First-principles data

At the DFT-r2SCAN level, trigonal LaScTeO6 (space group No. 163) shows a vibrational free energy (50 K) of 68 meV/atom, a vibrational free energy (100 K) of 66 meV/atom, a vibrational free energy (200 K) of 57 meV/atom, a vibrational free energy (298 K) of 40 meV/atom, a vibrational free energy (600 K) of -46 meV/atom and a vibrational free energy (1000 K) of -215 meV/atom.
At the r2SCAN+U level, tetragonal Ba2FeO3F (space group No. 129) (evaluated at temperature T = 600 K) shows a median speed (heat carriers along the worst direction) of 2.0 km/s and a median lifetime (heat carriers along the worst direction) of 10 ps.
At the DFT-r2SCAN level, cubic Sr2YAsO6 (space group No. 225) (remark: has imaginary modes) shows an electronic permittivity of 3.80, a refractive index of 1.95, a birefringence of 0.000, a reflectance below the gap of 0.104, an electronic polarisability of 15.0 Å³ per formula unit and a highest polar longitudinal frequency of 768 cm-1.
According to r2SCAN+rVV10, tetragonal MgCdZn2Te4 (space group No. 121) has a mean on site force constant (Mg) of 87 N/m, a mean on site force constant (Cd) of 82 N/m, a mean on site force constant (Zn) of 79 N/m and a mean on site force constant (Te) of 111 N/m.
At the HSE06 + SOC level, tetragonal In2GeTe4 (space group No. 82) shows a undoped Seebeck coefficient (600 K) of -176 μV/K and a undoped Seebeck coefficient (900 K) of -104 μV/K.
At the r2SCAN + SOC level, BaAgVS4 (space group P21/m) (remark: The undoped crystal's own electrons and holes change the coefficient by 10 μV/K or more up to 10¹⁸ per cm³ at 900 K, and the second set's often at heavier doping and lower temperature too. Those values hang on the gap, and on giving electrons and holes the same relaxation time. r2SCAN usually makes a gap too narrow. HSE06 gives these bands a gap of 1.83 eV) shows a undoped carriers of each sign (600 K) of 5.1e+15 per cm³ and a undoped carriers of each sign (900 K) of 4.5e+17 per cm³.
At the r2SCAN+U level, orthorhombic Sr2AlVO5 (space group No. 46) shows a vibrational free energy (50 K) of 65 meV/atom, a vibrational free energy (100 K) of 64 meV/atom, a vibrational free energy (200 K) of 55 meV/atom, a vibrational free energy (298 K) of 38 meV/atom, a vibrational free energy (600 K) of -50 meV/atom and a vibrational free energy (1000 K) of -222 meV/atom.
At the DFT-r2SCAN level, YMnS3 (space group Pnma) shows a rms displacement at 298 K (Y, a) of 0.085 Å, a rms displacement at 298 K (Y, b) of 0.103 Å, a rms displacement at 298 K (Y, c) of 0.099 Å, a rms displacement at 298 K (Mn, a) of 0.111 Å, a rms displacement at 298 K (Mn, b) of 0.086 Å and a rms displacement at 298 K (Mn, c) of 0.091 Å.